| Compound | System | Functional | Remark | XPS chemical shift of Mg 2p3/2 from the substrate component [eV] |
|---|---|---|---|---|
| bare MgO(100) | surface Mg atom (bonded to 5 O, and to Cl of the adsorbate; 0.1 Å above the adsorbate-free surface's top heavy atom; one of 4 alike) beside intact adsorbed ZrCl4, coverage 0.71 per nm² | HSE06 ΔSCF on r²SCAN+rVV10 geometries | its lab check passed, but had no case like this; a bond of the surface opens | 0.94 |